DFT results

Crystal; Symmetry; Functional; Result
rhombohedral BiMnSe2; R-3m; r2SCAN+rVV10; "site moments (Bi) 0.04 μB; site moments (Mn) 3.85 μB; site moments (Se) -0.08 μB"
BaGaF6; R-3m; DFT-r2SCAN; site moments (F) 0.16 μB
C20H36Cl2CuN12O8; P-1; r2SCAN+rVV10; site moments (Cu) 0.62 μB
cubic MnCoIrSn; F-43m; DFT-r2SCAN; "site moments (Mn) 3.68 μB; site moments (Co) 1.48 μB; site moments (Ir) 0.19 μB; site moments (Sn) -0.04 μB"
rhombohedral BaBe2VF8; R-3; r2SCAN+U; site moments (V) 2.31 μB
RbPuV2O8; C2/m; r2SCAN+U; site moments (Pu) 2.74 μB
NaPuCl5; C2/c; r2SCAN+rVV10; site moments (Pu) 3.87 μB
cubic Eu3InO; Pm-3m; r2SCAN+rVV10; "site moments (Eu) 6.66 μB; site moments (O) -0.10 μB"